Simulation summary

SevenNet-l3i5 (machine-learned potential) run on CsZnAlF6 (P312) finished: formation energy = -3.07 eV per atom
MACE-MPA-0 (machine-learned potential) run on MgAgZn2 (Cmmm) finished: formation energy = -0.06 eV per atom
hybrid DFT (HSE06) run on Mg5Si (P-62m) finished: formation energy = 0.09 eV per atom
SG4 run on PbSn3Te2Se2 (Cmmm) finished: formation energy = -0.36 eV per atom
MS-B86bl run on VInO2 (R-3m) finished: formation energy = -1.69 eV per atom
PET-OMAD-S (machine-learned potential) run on Al3BP3Sb (P3m1) finished: formation energy = -0.10 eV per atom
TM run on SrTiIrGa (F-43m) finished: formation energy = -0.10 eV per atom
hybrid DFT (HSE06) run on HgAlSI (P3m1) finished: formation energy = -0.68 eV per atom
MS-PBEl run on Hg5S3SeTe (R3m) finished: formation energy = -0.11 eV per atom
rVV10 run on MgAl2S4 (R-3m) finished: formation energy = -1.35 eV per atom
DFT (r2SCAN) run on Ir2RhAl3 (Cmmm) finished: formation energy = -1.08 eV per atom
hybrid DFT (HSE06) run on CaCdSi (P4/nmm) (remark: doubtful: it includes the strain energy of another functional's geometry) finished: formation energy = -0.32 eV per atom
PET-MAD-S 1.6 (machine-learned potential) run on ScYPt2 (Amm2) finished: formation energy = -1.32 eV per atom
MACE-MPA-0 (machine-learned potential) run on Ca4Zr3O10 (I4/mmm) finished: formation energy = -3.21 eV per atom
RPA@PBEsol run on C15 LaCo2 (Fd-3m) (remark: doubtful: it includes the strain energy of another functional's geometry) finished: formation energy = 0.09 eV per atom
DFT (r2SCAN) run on Ni4AlAs3 (P-6m2) finished: formation energy = -0.33 eV per atom
r²SCAN+rVV10 run on TaNi6Al (P4/mmm) finished: formation energy = -0.41 eV per atom
DFT (r2SCAN) run on Ti4FeNi (P4/mmm) finished: formation energy = -0.19 eV per atom
DFT-LDA run on HfZr3Zn2 (P4mm) finished: formation energy = -0.16 eV per atom
WC run on CdInAlSe4 (I-4) (remark: doubtful: it includes the strain energy of another functional's geometry) finished: formation energy = -0.65 eV per atom
WC run on Sr4PbS5 (I4/mmm) finished: formation energy = -2.02 eV per atom
rev-vdW-DF2 run on K2TlIn3Br6 (C2) (remark: doubtful: it includes the strain energy of another functional's geometry) finished: formation energy = -1.25 eV per atom
optB88-vdW run on TiRh2Ga (P4/mmm) (remark: doubtful: it includes the strain energy of another functional's geometry) finished: formation energy = -0.70 eV per atom
PET-OMat-S (machine-learned potential) run on SnGe2SiS8 (P-4) finished: formation energy = -0.40 eV per atom
MACE-MPA-0 (machine-learned potential) run on HgPb2I4 (C2/m) finished: formation energy = -0.70 eV per atom
DFT-LDA run on W7Ge (Pm-3) (remark: doubtful: it includes the strain energy of another functional's geometry) finished: formation energy = 0.16 eV per atom
PBEsol+D3 run on LiSrP (P-6m2) finished: formation energy = -0.97 eV per atom
r²SCAN+SOC run on CuTe2S (Cm) finished: formation energy = -0.01 eV per atom
hybrid DFT (HSE06) run on LuMoO4Cl (P-1) finished: formation energy = -2.53 eV per atom
DFT-LDA run on Ca2PBr (R-3m) finished: formation energy = -1.76 eV per atom
MACE-MPA-0 (machine-learned potential) run on TaNiCoCu3 (R3m) finished: formation energy = 0.03 eV per atom
PET-MAD-S 1.6 (machine-learned potential) run on RbCsZn2AsP (C2/m) finished: formation energy = -0.57 eV per atom